Computed values

## D03 Ni₃Sn
PET-OMat-S (machine-learned potential) results
remark: doubtful: the cell is unstable against strain in DFT
C11: 145.1 GPa
C12: 172.4 GPa
C44: 99.70 GPa

## ZrNi₂Sb (space group #194)
r2SCAN+rVV10 results
V/N: 15.6 Å³ per atom

## Cu₂CdSiSe₂Te₂ (space group #42), ε_biax = -0.75% in the (100) plane
r2SCAN50 results
computed band gap: 3.54 eV

## FePt5 (space group C2/m), -2% biaxial strain in the (100) plane
GGA-PBEsol results
longest Fe bond length in the first coordination shell: 2.727 Å
strain along the (100) plane normal: 2.444 %

## Ag₅In₂ (space group #2)
SG4 results
remark: doubtful: it includes the strain energy of another functional's geometry
E_form: -0.06 eV atom⁻¹

## RbAg₂TlSe₂ (space group #164), ordered, space group P3̄m1, 62% unlike pairs
HSE06 results
mass per unit volume: 6.409 g/cc
average nearest-neighbor distance: 2.916 Å
lattice parameter a: 9.100 Å
cell length c: 9.588 Å

## ScAl₆BP₈ (space group #156)
SevenNet-l3i5 (machine-learned potential) results
E_form: -0.52 eV atom⁻¹

## La₂Rh₄FeAs₃ (space group #115)
GGA-PBEsol results
transverse sound velocity vt of the polycrystalline aggregate: 2.601 km/s
Debye temperature from elastic constants: 332.7 K

## Mn₅B₂ (space group #15), +2% [010] uniaxial strain
PBEsol+DMFT results
computed band gap: 0.00 eV

## C₇Si₅ (space group #6)
GFN1-xTB (tight binding) results
remark: without LO-TO splitting
ω_max(Γ): 1045 cm⁻¹

## Ti₃MoPd₂ (space group #164), at 12 GPa
r²SCAN results
lattice parameter a: 4.367 Å
cell length c: 10.63 Å
mass per unit volume: 8.555 g/cc
average nearest-neighbor distance: 2.619 Å
minimum distance from Pd to its nearest neighbors: 2.615 Å
longest Pd bond length in the first coordination shell: 2.702 Å

## KPb₂F₅ (space group #139)
vdW-DF3-opt2 results
Voigt–Reuss–Hill shear modulus: 18.00 GPa
Young's modulus (Voigt–Reuss–Hill average): 44.95 GPa
C11: 95.81 GPa
C12: 26.74 GPa
C13: 9.21 GPa

## Ag₃AuIn₈ (space group #87)
BEEF-vdW results
remark: doubtful
density of states within about 0.4 eV of the Fermi energy: 0.364 states/eV per atom

## Cd₃MnS₂Se₂ (space group #166)
MACE-MPA-0 (machine-learned potential) results
Voigt–Reuss–Hill shear modulus: 26.73 GPa
Young's modulus (Voigt–Reuss–Hill average): 70.75 GPa
C11: 104.2 GPa
C12: 48.20 GPa
C13: 48.64 GPa
C33: 101.4 GPa

## C₄H₁₂P₁₀S₈ (space group #2), at 2 GPa
rVV10 results
longest P bond length in the first coordination shell: 2.221 Å
volume change: -10.10 %

## CaMgGe (space group #189), +0.8% [0001] uniaxial strain
GGA-PBEsol results
V/N: 22.7 Å³ per atom

## Fe7Ni2 (space group P-3m1)
HSE06 results
computed band gap: 0.00 eV

## LaSn (space group #221)
HSE06 results
remark: without LO-TO splitting
ω_max(Γ): 103 cm⁻¹

## Ti3HfSSe7 (space group Cm), on the lattice of Sn3HfSSe7
r2SCAN+rVV10 results
remark: doubtful: the cells may differ in a second way, such as a distortion that only some of them made, so their differences needn't come from the stated change
computed band gap: 0.37 eV

## Mo₂AlCo₅ (space group #38)
GGA-PBEsol results
density of states within about 0.2 eV of the Fermi energy: 0.983 states/eV per atom
spin polarization ratio near the Fermi energy: 4.83 %
maximum atom-resolved spin moment: 0.261 Bohr magnetons

## NbS₃-I, +1.5% shear, axes [100] and [010]
rev-vdW-DF2 results
strain energy Es: 0.430 meV atom⁻¹
shearing stress: 0.481 GPa

## K2CuAuCl6 (space group I4/mmm), +0.5% biaxial strain in the (001) plane
r²SCAN results
computed band gap: 0.24 eV

## SrIn (space group Cmcm)
r2SCAN+D3(BJ)-ATM results
computed band gap: 0.00 eV

## SrCaO2 (space group R-3m), +1% biaxial strain in the (0001) plane
r²SCAN results
hole effective mass mh* harmonically averaged over directions: 0.960 m0
strain energy Es: 1.801 meV atom⁻¹
average of the two in-plane principal stresses (tension taken as positive): 2.042 GPa

## Ag₅Al₃ (space group #156)
GGA-PBEsol results
bulk modulus: 108 GPa

## NiAs-type ScTe, +1.5% shear, axes [11̄00] and [112̄0]
MS2 results
density of states within about 0.2 eV of the Fermi energy: 0.765 states/eV per atom

## V₈Nb (space group #139)
MACE-MPA-0 (machine-learned potential) results
Voigt–Reuss–Hill shear modulus: 19.16 GPa
Young's modulus (Voigt–Reuss–Hill average): 55.37 GPa
C11: 253.8 GPa
C12: 122.6 GPa
C13: 126.8 GPa
C33: 251.8 GPa

## TaCuTe5 (space group Cmcm)
r2SCAN+rVV10 results
E_form: -0.22 eV atom⁻¹

## CsBe₄Sb₃ (space group #123)
HSE06 results
remark: doubtful
computed minimum direct band gap: 0.224 eV

## MgIr₂O₆ (space group #136)
LDA results
remark: doubtful: it includes the strain energy of another functional's geometry
E_form: -1.70 eV atom⁻¹

## Mg₄GaSn₅ (space group #123), +3% [110] uniaxial strain
GGA-PBEsol results
V/N: 23.2 Å³ per atom

## In2AlGaSe6 (space group R3m), +1.5% uniaxial strain along [11-20]
MS1 results
computed minimum direct band gap: 0.879 eV